Simulation summary

crystal & system & theory & remark & longest Ta-Br bond length within the adsorbate [Å] \\
\hline
TaBr$_5$ on Al-terminated Al$_3$Ta(110) with 7.2 Br atoms per nm² preadsorbed & surface cell area 1.4 nm² & rev-vdW-DF2 & the surface itself rearranges; may include a further rebuilding of the surface & 2.50 \\